* β-Si3N4(0001) with 6.0 NH2/nm² and 6.0 NH/nm², band of the symmetric Si-C stretch of CH3 bonded to Si (mixed with the symmetric Si-N stretch of NH bonded to two Si; 2 modes per cell) at the reacting site after the step N-H* + SiMe3(NMe2) → N-SiMe2(NMe2)* + CH4, 1.5 nm² cell: DFT-PBEsol (remark: such values missed their lab check in r2SCAN+rVV10; the product may have lower forms) harmonic wavenumber (intensity-weighted mean) 674 cm-1
* (101) face of α-cristobalite SiO2 bearing 2.4 –OSi(CH3)3 and 2.4 –OH groups per square nanometer, band of the O-H stretch of OH bonded to Si (one mode per cell) at the reacting site before the step O-H* + SiMe3(NMe2) → O-SiMe3* + HNMe2, 1.6 nm² cell: r2SCAN+rVV10 (remark: such values missed their lab check in r2SCAN+rVV10; one of several forms of this termination) harmonic wavenumber 3801 cm-1, anharmonic wavenumber (Morse estimate) 3614 cm-1, harmonic wavenumber with D in place of H 2768 cm-1
* aminated monoclinic HfO2(001) covered with bridging NH2 (3.8 per nm²) and bridging OH (3.8 per nm²), band of the N-H stretch of NH bonded to three Hf (one mode per cell) at the reacting site after the step N-H* + HfCl4 → N-HfCl3* + HCl, 1.1 nm² cell: rev-vdW-DF2 (remark: such values missed their lab check in r2SCAN+rVV10; the product may have lower forms) harmonic wavenumber 3396 cm-1